First-principles data

MnP-type PdGe (Pnma), dilute As solute by r²SCAN => solution enthalpy ΔH$_{sol}$ of arsenic 0.17 eV, solution energy of As at the solubility limit 0.33 eV, ΔV per As atom 1.5 Å³, excess of the dissolution enthalpy at saturation over its element-referenced value 0.15 eV
IrGe (Pnma), dilute As solute by r²SCAN => solution enthalpy ΔH$_{sol}$ of arsenic -0.68 eV, solution energy of As at the solubility limit 0.15 eV, ΔV per As atom -0.3 Å³, excess of the dissolution enthalpy at saturation over its element-referenced value 0.83 eV
CoMo$_3$Ge$_8$ (C2/m), dilute As solute by r²SCAN => solution enthalpy ΔH$_{sol}$ of arsenic 0.24 eV, solution energy of As at the solubility limit 0.56 eV, ΔV per As atom 1.5 Å³, excess of the dissolution enthalpy at saturation over its element-referenced value 0.31 eV
fluorite-type cobalt disilicide, dilute As solute by r²SCAN => solution enthalpy ΔH$_{sol}$ of arsenic 0.49 eV, solution energy of As at the solubility limit 0.63 eV, ΔV per As atom 2.8 Å³, excess of the dissolution enthalpy at saturation over its element-referenced value 0.14 eV
NiIr3Si4 (P21/m), dilute As solute by r²SCAN => solution enthalpy ΔH$_{sol}$ of arsenic -0.09 eV, solution energy of As at the solubility limit 0.37 eV, ΔV per As atom 3.0 Å³, excess of the dissolution enthalpy at saturation over its element-referenced value 0.46 eV
Mn$_5$V$_3$Si$_{16}$ (Fmmm), dilute As solute by r²SCAN => solution enthalpy ΔH$_{sol}$ of arsenic 0.90 eV, solution energy of As at the solubility limit 1.15 eV, ΔV per As atom 4.4 Å³, excess of the dissolution enthalpy at saturation over its element-referenced value 0.25 eV
HfGe (Pnma), dilute As solute by r²SCAN => solution enthalpy ΔH$_{sol}$ of arsenic -0.06 eV, solution energy of As at the solubility limit 0.94 eV, ΔV per As atom 1.4 Å³, As–vacancy binding energy 0.40 eV
NiPd3Si4 (P21/m), dilute As solute by r²SCAN => solution enthalpy ΔH$_{sol}$ of arsenic 0.61 eV, solution energy of As at the solubility limit 0.85 eV, ΔV per As atom 3.5 Å³, excess of the dissolution enthalpy at saturation over its element-referenced value 0.25 eV